Compound	Space group	Case	Method	Remark	Result
AuPd₃Mg₄	R3̄m	(112̄0) surface plane, 4.5 Å slab	r2SCAN	-	specific surface energy 1.10 J/m²
Al₅AgNi₄	P4/mmm	(101) surface plane, 11.3 Å slab	HSE06	-	computed band gap 0.00 eV
TlKS	P2₁/m	-	PBEsol	-	formation energy per atom -0.73 eV per atom
Sn2Ge11Si3	Pm	-	r2SCANh	-	computed maximum gap around the Fermi energy 0.410 eV; computed highest occupied to lowest unoccupied eigenvalue gap 0.410 eV
Cr3Si	Pm-3n	Pt substituting for Si, 1 in 8	r2SCAN	-	mean density of states in a window of roughly ±0.4 eV centred on E_F 0.689 states/eV per atom
V2AlC MAX phase	P63/mmc	Hf substituting for V, 1 in 16	BLYP	-	mean density of states in a window of roughly ±0.4 eV centred on E_F 0.555 states/eV per atom
Hf3RuZn2	-	(110) film, about 9 Å thick, with Co for the outermost Ru	r2SCAN	-	WF 4.27 eV
AlW₂NbN₄	P3m1	(112̄0) surface plane, 6.0 Å slab	HSE06	-	VBM depth below vacuum 3.79 eV
Co₃Mo	I4/mmm	Fe_{Co} defect (site 1 of 2), 16.7% Fe-doped	PBEsol+SOC	-	mean density of states in a window of roughly ±0.4 eV centred on E_F 1.101 states/eV per atom; total spin moment per cell 4.408 Bohr magnetons; maximum atom-resolved spin moment 2.063 Bohr magnetons; max. abs. orbital moment on a single atom 0.058 Bohr magnetons
CrNb₃	Fm3̄m	Nb_{Cr} (q = 0) defect, Nb-rich environment, 32 atoms per supercell	LAK	doubtful: it includes the strain energy of another functional's geometry	defect formation energy 0.95 eV
Ba₂Li₂PSb	P6̄m2	(112̄0) surface plane, 4.7 Å slab	r2SCAN+D4	-	EA 1.71 eV
KZrTe2	R3m	(11-20) surface, 4.1 Å film	HSE06	doubtful: it includes the strain energy of another functional's geometry	specific surface energy 0.27 J/m²
InZn₆SrBa	P3m1	-	r2SCAN	-	ρ_calc 6.117 g/cc; average distance from each atom to its closest neighbor 2.786 Å; unit cell dimension a 6.066 Å; c-axis length 6.236 Å; mean bond length at the Sr site for 18-fold coordination 3.529 Å; mean bond length at the Ba site for 18-fold coordination 3.540 Å
Bi₃Ga₃Zr₁₀	P6̄2m	Bi_{Zr} (q = 0) defect (next to 3 Bi, 2 Ga and 10 Zr), 32-atom supercell, referenced to the pure elements	HSE06	doubtful: it includes the strain energy of another functional's geometry	defect formation energy 2.20 eV
PtCs₂F₄BrCl	I4mm	-	PBEsol	-	formation energy per atom -1.86 eV per atom
Ni₃Mg	P6₃/mmc	(0001) surface plane, 8.2 Å slab	v2-sregTM	-	total magnetic moment per atom 0.39 μB per atom
SnCa₂O₄	Pbam	Se_{Sn} defect, 1/4 substitution	r2SCAN	-	unit cell dimension a 5.770 Å; length of lattice vector b 9.690 Å; c-axis length 3.288 Å; average of the 6 shortest interatomic distances from the doping site 2.175 Å; relative variation of the volume per atom 0.841 %
Al₃Ti	P6₃/mmc	-	MGGAC	-	mean density of states in a window of roughly ±0.4 eV centred on E_F 0.480 states/eV per atom
Cu₂CeLiP₂	P3̄m1	-	r2SCAN	-	computed band gap 0.00 eV
Nb10Ge7	P-31m	neutral Nb vacancy (site 1 of 3), 34-atom cell, Nb-rich	PBEsol	-	defect formation energy 1.88 eV
Ni₃PdTiZr₂P₄	Pm	-	optPBE-vdW	-	computed band gap 0.00 eV
Ti₂LaKO₆	Imm2	V_{La} (q = 0) defect, 40-atom simulation cell	HSE06	-	computed maximum gap around the Fermi energy 2.544 eV; computed highest occupied to lowest unoccupied eigenvalue gap 0.000 eV; total spin moment per cell 2.999 Bohr magnetons; maximum atom-resolved spin moment 0.219 Bohr magnetons
Ag₂YSr₂	P4/mbm	In_{Ag} defect, 1/12 substitution	r2SCAN	-	unit cell dimension a 8.121 Å; c-axis length 4.827 Å; average of the 9 shortest interatomic distances from the doping site 3.338 Å; relative variation of the volume per atom 1.219 %
Zn₃MgS₂Te₂	Pmm2	-	PBEsol	-	V/N 24.2 Å^3/atom